We ran LDA on layered LCO (at 15 GPa) and found that its calculated smallest direct gap is 1.057 eV.

We ran WC on LaPd (Cmcm, #63) and found that its density of states within about 0.2 eV of the Fermi level is 0.756 states/eV per atom and its mean Fermi velocity is 4.943 10⁵ m/s.

When ordered HgTe0.25S0.75 (P-43m, #215) is calculated with LDA, the volume is 26.9 Å³/atom.

When digallium triselenide (Ga2Se3) (R-3c, #167) is calculated with PET-OMAD-S (machine-learned potential), the elastic constant C44 is 8.09 GPa, the Poisson's ratio (Hill average) is 0.396, the longitudinal speed of sound in a polycrystal is 3.995 km/s, the transverse speed of sound in a polycrystal is 1.661 km/s and the elastic Debye temperature is 201.8 K.

When ordered Ga0.5Al0.5Sb (P-4m2, #115) is calculated with PBEsol, the hole mass (harmonic mean over directions) is 0.092 m_e, the shear modulus (Hill average) is 30.10 GPa, the Young's modulus (Hill average) is 75.95 GPa, the elastic constant C11 is 98.89 GPa and the elastic constant C12 is 21.55 GPa.

When 3C-silicon carbide (F-43m, #216) is calculated with PBEsol, the formation energy is -0.27 eV/atom. Experimentally, it has a formation enthalpy of -62.7 kJ/mol, or -0.325 eV/atom (3C, 298 K).

We ran PBE on ordered Mg0.5Hg0.5Se (P3m1, #156) and found that its formation energy is -0.74 eV/atom.

When antifluorite rubidium sulphide (at 4 GPa) is calculated with PBEsol (remark: doubtful), the hole mass (harmonic mean over directions) is 1.995 m_e.